Task: estimate the B3LYP-D3(BJ) saddle energies with OrbMol vibrations in transition-state theory result for GeHMe2(NMe2), 350 °C.
Answer: log10 of the oxide selectivity 7.33

Task: estimate the B3LYP-D3(BJ) saddle energies with OrbMol vibrations in transition-state theory result for SiMe3(OiPr), 220 °C.
Answer: log10 of the oxide selectivity 3.23

Q: What does B3LYP-D3(BJ) saddle energies with OrbMol vibrations in transition-state theory give for (methylamino)trifluorosilane (230 °C)?
A: The log10 of the oxide selectivity is 2.10.

Q: What does B3LYP-D3(BJ) saddle energies with OrbMol vibrations in transition-state theory give for SnMe2(OCH2CF3)2, 250 °C?
A: The log10 of the oxide selectivity is 0.26.